Calculated properties

Formula, Case, Theory, Remark, Result
amorphous HfO2 surface at a coverage of 6.7 F atoms per nm², "Cl atom (bonded to Ti, and to Hf of the surface) of intact adsorbed TiCl4, 0.84 nm⁻² coverage", HSE06 ΔSCF on r²SCAN+rVV10 geometries, "not checked against measurements; one small patch, and a learned potential made the glass; the surface is metastable, as it has a lower form; a bond of the surface opens", core-level Cl 2p3/2 binding-energy shift (relative to Cl bonded to Ti in gaseous TiCl4) -1.72 eV
α-cristobalite SiO2(101) with 4.9 single silanols per nm², "Cl atom (in C6H18Cl2GeSbSi2; bonded to Ge; accepting an H bond from O; one of 2 alike) of the adsorbed product of the step O-GeCl3* + Sb(SiMe3)3 → O-GeCl2(Sb(SiMe3)2)* + SiMe3Cl (earlier: GeCl4 binds at O-H and loses Cl as HCl), coverage 0.61 per nm²", HSE06 ΔSCF on r²SCAN+rVV10 geometries, "not checked against measurements; the product may have lower forms; less sure, as electrons probably drifted into a level that the hole pulls down", core-level Cl 2p3/2 binding-energy shift (relative to Cl bonded to Ge in gaseous GeCl4) -1.39 eV
clean bixbyite In2O3(111) surface, "Cl atom (in Cl4Ta; bonded to Ta; one of 2 alike) of reacted TaCl5 (split into Cl4Ta (on In and O) and Cl (on In)), 0.56 nm⁻² coverage", PBEsol ΔSCF on r²SCAN+rVV10 geometries, not checked against measurements; other products may be lower, "core-level Cl 2p3/2 binding-energy shift (relative to Cl bonded to Ta in gaseous TaCl5, a mean over 5 such atoms) -2.10 eV"